Simulation summary

H2(ad) → 2 H(ad) on the hfac-precovered Ru(0001) surface, 1.9 hfac per nm², 1.59 nm² cell, hfac: hexafluoroacetylacetonate
functional: RPBE//rev-vdW-DF2
remark: the clean surface's value is doubtful; the clean surface's cell may differ in width
energy of the transition state less that on the clean surface, both relative to the gas: 0.10 eV

the reaction HI* → H* + I* on Mo(110) precovered with 6.2 Br per nm², 1.12 nm² cell
functional: r²SCAN+rVV10//rev-vdW-DF2
remark: the same calculation in rev-vdW-DF2 missed its lab check on clean surfaces' barriers; the saddle is mainly another motion than the bond's breaking; the clean surface's value is doubtful
energy of the transition state less that on the clean surface, both relative to the gas: 0.42 eV

the reaction RhCp(CO)2* → RhCp(CO)* + CO* on Rh(111) precovered with 5.7 CO per nm², 1.57 nm² cell
functional: RPBE//rev-vdW-DF2
remark: the clean surface's value is doubtful
energy of the transition state less that on the clean surface, both relative to the gas: 0.28 eV

reaction Co(iPr-amd)2* → Co(CH3CH(CH3)NC(CH2)NCH(CH3)CH3)(iPr-amd)* + H* on Si-terminated CoSi2(111) precovered with 6.1 Co per nm², 1.49 nm² cell, iPr-amd: N,N'-diisopropylacetamidinate
functional: RPBE//rev-vdW-DF2
remark: the program warned about an electronic state; the clean surface was searched harder than the layer; may be bound too weakly, as this method favours another spin; it binds differently on the clean surface
energy of the transition state less that on the clean surface, both relative to the gas: -0.60 eV